DFT results

Calculations on Si2C3 (space group I-4m2) (+2.4% uniaxial strain along [001], other dimensions held) with LAK yield a harmonic mean of the directional hole effective masses of 0.524 mₑ, a ΔE vs. the undeformed cell of 8.462 meV atom⁻¹ and a longitudinal stress in uniaxial tension (+) or compression (−) of 12.16 GPa.
Calculations on Sc3InO6 (space group R3) with DFT (PBE) (remark: doubtful) yield a harmonic mean of the directional hole effective masses of 2.277 mₑ.
Calculations on ordered Sc0.75In0.25N (space group Cmmm) (ε_biax = -1.2% in the (001) plane) with DFT (PBEsol) yield a harmonic mean of the directional hole effective masses of 0.394 mₑ, a ΔE vs. the undeformed cell of 4.779 meV atom⁻¹ and an average of the two in-plane principal stresses (tension taken as positive) of -5.630 GPa.
With DFT (r2SCAN), we obtain for HgZn5Te6 (space group Cm) (ε_biax = -2% in the (100) plane) a harmonic mean of the directional hole effective masses of 0.227 mₑ, a ΔE vs. the undeformed cell of 7.838 meV atom⁻¹ and an average of the two in-plane principal stresses (tension taken as positive) of -2.130 GPa.
With DFT (r2SCAN), we obtain for BaSrHfPbO6 (space group Pmm2) (remark: doubtful) a harmonic mean of the directional hole effective masses of 1.247 mₑ.
Calculations on ordered Sn0.5Si0.5O2 (space group C222_1) with DFT (r2SCAN) (remark: doubtful) yield a harmonic mean of the directional hole effective masses of 3.932 mₑ.
With DFT (r2SCAN), we obtain for sodium germanate (space group Cmc2_1) (ε_biax = +3% in the (001) plane) (remark: doubtful) a harmonic mean of the directional hole effective masses of 3.369 mₑ and a ΔE vs. the undeformed cell of 9.370 meV atom⁻¹.
With DFT (r2SCAN), we obtain for Ba3HfZr2O9 (space group Cmm2) (fixed Ba3HfTi2O9 cell) (remark: doubtful) a harmonic mean of the directional hole effective masses of 1.185 mₑ.
Calculations on ordered Mg0.25Cd0.25Zn0.5O (space group Amm2) (uniaxial [010] strain of +0.75%) with DFT (PBE) yield a harmonic mean of the directional hole effective masses of 0.518 mₑ, a ΔE vs. the undeformed cell of 0.201 meV atom⁻¹ and a longitudinal stress in uniaxial tension (+) or compression (−) of 0.722 GPa.
Calculations on ordered In0.25Ga0.75Te (space group P3m1) with optB88-vdW yield a harmonic mean of the directional hole effective masses of 0.130 mₑ.
Calculations on La2YLuO6 (space group Pm) (+1.6% (100) biaxial strain, out-of-plane dimension fixed) with DFT (PBE) (remark: doubtful) yield a harmonic mean of the directional hole effective masses of 5.705 mₑ.
Calculations on YScO3 (space group P63/mmc) (+1.6% uniaxial strain along [1-100], other dimensions held) with GLLB-SC (remark: doubtful) yield a harmonic mean of the directional hole effective masses of 1.682 mₑ.